Calculated properties

DFT-LDA gives IrCu3Al2 in Cmmm a computed band gap of 0.00 eV.
SevenNet-0 (machine-learned potential) gives Cd1 O6 P3 Tl1 in R3 a lowest zone-centre optic mode frequency (negative when imaginary) of 39.03 cm⁻¹.
optPBE-vdW predicts that Hf2Mn3Ir in R-3m (-1% biaxial strain in the (11-20) plane) (remark: not the ground state; doubtful) has a cell volume per atom of 14.9 Å³/atom.
rev-vdW-DF2 gives LaAl2Ge2 in P-3m1 (remark: without LO-TO splitting) a top zone-centre optical mode of 274 cm⁻¹.